Calculated properties

formula & case & theory & remark & NQCC C_Q for ¹⁷O [MHz] & quadrupole asymmetry parameter η \\
\hline
non-crystalline InGaZnO$_{4}$ & O atom (bonded to 3 In and 1 Zn; 3.69 Å from the defect) at interstitial H (charge -1; as a hydroxyl; nearest metals Ga at 2.4 Å, Zn at 2.6 Å, In at 2.8 Å, Ga at 3.1 Å and Zn at 3.3 Å) & r2SCAN & such values missed their lab check; a learned potential made the glass; metals trap two of the electrons, and in HSE06 such forms are almost never as stable as charge +1; includes a lasting rearrangement of the glass & -1.52 & 0.58 \\